1. beta-Si3N4, P63 starting geometry: PBE0 (remark: doubtful: it includes the strain energy of another functional's geometry) relative total energy (P63/m phase taken as zero) -0.09 meV/atom
2. spinel CuCo2S4, at p = 10 GPa: r2SCAN (remark: without LO-TO splitting) highest phonon wavenumber at q = 0 (without LO–TO splitting) 457 cm⁻¹